Computed values

GGA-PBE predicts that Ge substituting for Si (next to 5 Si and 5 W) in W3MoSi8 in Pmmm (1 in 16) has a lattice constant a of 3.236 Å, a lattice constant b of 6.467 Å, a lattice constant c of 7.893 Å, a mean distance from the doped site to its 10 nearest neighbours of 2.664 Å and a change in volume per atom of 0.795 %.
r²SCAN gives Zr_Hf (site 1 of 3) in Hf5TiN6 in P4/mmm, no. 123 (Zr doping level: 10%) a lattice constant a of 3.170 Å, a lattice constant c of 13.47 Å, a mean distance from the doped site to its 6 nearest neighbours of 2.266 Å and a change in volume per atom of 0.414 %.
GGA-PBEsol gives In4AsSb3 in R3m, no. 160 a lattice constant a of 4.538 Å and a lattice constant c of 44.45 Å.
GGA-PBE predicts that Ge_Ti in titanium dioxide in Fd-3m, no. 227 (1 out of 8) has a lattice constant a of 8.357 Å, a mean distance from the doped site to its 4 nearest neighbours of 1.754 Å and a change in volume per atom of -1.646 %.